Computed values

Calculations on a neutral Pd antisite on the Ni site (next to 10 Ni and 2 Pt) in intermetallic PtPdNi3 in C2/m, no. 12 (supercell of 30 atoms) with r2SCAN yield an electronic DOS in a window of about ±0.4 eV centered on the Fermi energy of 1.010 states/eV per atom, a spin polarization P close to the Fermi level of -65.34 %, a net spin magnetisation per cell of 18.29 μB and a maximum site-projected spin moment of 0.951 μB.
With r2SCAN+D3(BJ)-ATM, we obtain for the VOF(001) surface in P41212, no. 92 (film 7.6 angstroms in thickness) a CBM depth below vacuum of 3.44 eV.